DFT results

1. high-temperature La2WO6, Zr dopant on a La site, Wyck. 2a, frac. coords. 0 0.04 0, most defect-favoring growth limit: r²SCAN with HSE06 band edges (remark: further charges may be stable) formation energy at the VBM for charge state +1 -2.90 eV, formation energy at the VBM for charge state 0 0.53 eV
2. Ta2O5 in Cm, Sm dopant on a Ta site, position 2a, x/a = 0.48, y/b = 0, z/c = 0.45: HSE (remark: further charges may be stable; 4f levels left out) charge-state transition level (+2/-2) referenced to the VBM 0.97 eV, charge-state transition level (+2/-2) under the CBM 3.66 eV
3. AlN, Sc–Li defect pair (Sc(Al)–Li(Al)): HSE (remark: shallow levels aren't counted) highest charge state in which the defect is stable 1 e, minimum stable defect charge q -2 e
4. Rb2Li2SiO4 in P-1, Ba on Rb's site, site 2i at 0.29 0.73 0.02: r²SCAN with HSE06 band edges (remark: further charges may be stable) unpaired-spin count for q = +1 0.00, unpaired-spin count for q = 0 1
5. Ni2V2O7 in P21/c, neutral O-site vacancy, Wyckoff 4e, x = 0.32, y = 0.63, z = 0.65, oxygen-rich growth conditions: r²SCAN+U net magnetic moment change Δμ 2 Bohr magnetons
6. Cu3PSe4 in I-42m, (001) surface, ending in half a plane of Cu over 2 Se: r²SCAN outward displacement of the outermost Cu atoms relative to the slab centre -1.10 Å
7. InGaZnO4, Li migration by the interstitial mechanism, ordered crystalline, charge +1: r²SCAN (remark: this method missed its lab check) migration barrier along [0 1 0] 0.35 eV
8. CaCuP2O7(0 0 1) surface in P21/c, terminated by a half layer of O over P, O, O, a half layer of O and Cu, from the bulk band edges: r²SCAN EA 7.99 eV
9. TlBiS2 in R-3m, Cr dopant on a Bi site, Δμ at the growth limit of lowest defect ΔH_f: r²SCAN+rVV10 with HSE06 band edges formation energy at the VBM for charge state +2 1.48 eV, formation energy at the VBM for charge state +1 1.05 eV, formation energy at the VBM for charge state 0 0.66 eV, formation energy at the VBM for charge state -1 1.69 eV
10. Li4SrP2 in R-3m, native Li interstitial, Δμ at the growth limit of lowest defect ΔH_f: r²SCAN with HSE06 band edges defect formation energy at mid-gap 0.30 eV
11. Mg5Pd2 in P63/mmc, dilute Mn solute: r²SCAN (remark: it replaces Mg; with a chemical potential of -0.11 eV for the replaced atom) enthalpy of solution from the pure element 0.20 eV
12. Al4CO4 in Cmc21, C-site vacancy: r²SCAN with HSE06 band edges (remark: further charges may be stable) charge-state transition level (+2/+1) referenced to the VBM 2.32 eV, charge-state transition level (+2/+1) under the CBM 2.87 eV, charge-state transition level (+1/0) referenced to the VBM 3.21 eV, donor ionization energy (+1/0) 1.97 eV, acceptor ionization energy (0/-1) 4.38 eV, charge-state transition level (0/-1) under the CBM 0.80 eV